{"compound": "Li3LaSb2", "space_group": "P-3m1, no. 164", "method": "r²SCAN", "modulus of rigidity [GPa]": 32, "elastic modulus [GPa]": 78}
{"compound": "Sn4As(01-15) surface", "space_group": "R-3m, no. 166", "method": "r²SCAN", "surface formation energy [J m-2]": 0.32}